Q: What does r2SCAN molecular dynamics give for one impact of a neutral 35 eV Ar atom on bare Ru(0001) (incident along the normal, on a line that passes 0.77 Å from Ru at the top and 1.30 Å from Ru 2.0 Å below the top, slab at 0 K) (remark: one trajectory, not a mean)?
A: The Ar projectile depth at deepest penetration (from the topmost host atom, positive downward) is -0.94 Å, the minimum over time of the distance from the projectile to the nearest Ru atom is 1.47 Å and the largest recoil energy imparted to any one ruthenium atom of the target is 13.04 eV.

Q: What does HSE06 hybrid DFT give for interstitial H next to interstitial O in 4H-SiC (P63mc) (net spin 1 μB at charge 0 and 0 μB at charge -1, in a metastable form at charge -1) (remark: one charge is never the lowest (negative U); one charge would lose its carrier to a band; from an extrapolated curve; such barriers missed their lab check, and real ones can be far lower)?
A: The ΔEb for e⁻ capture (Marcus), initial charge state 0 is 0.14 eV.

Q: What does r2SCAN ΔSCF on r2SCAN+rVV10 geometries give for a surface O atom (bonded to 3 Al, and to Si of the adsorbate; 2.8 Å below the adsorbate-free surface's top heavy atom; one of 2 alike) beside the adsorbed product of the step O-H* + SiH2(NEt2)2 → O-SiH2(NEt2)* + HNEt2 on chlorinated α-Al2O3(0001), with 5.1 terminal Cl and 5.1 bridging OH per nm² (adsorbed at an areal density of 0.73/nm²) (remark: its lab check passed, but had no case like this; the product may have lower forms)?
A: The O 1s core ionization energy (relative to the vacuum level of the surface with no adsorbate, calibrated using one experimental peak) is 538.48 eV, the O 1s binding energy shift relative to the substrate peak is 0.36 eV, the initial-state O 1s chemical shift referenced to the substrate signal is 0.53 eV and the core-hole screening contribution to the O 1s BE shift relative to the substrate signal is -0.17 eV.

Task: estimate the HSE06 hybrid DFT result for an O vacancy in amorphous In-W-Zn oxide (In:W:Zn = 3:1:2) (mean over 3 sites with 2 In + 1 Zn around the O site) (remark: a learned potential made the glass; probably too shallow; leaves out levels buried in the valence band; some of its traps are shallow in r2SCAN, and may ionise in a larger cell).
Answer: filled KS defect level referenced to the conduction-band minimum, charge 0 -1.96 eV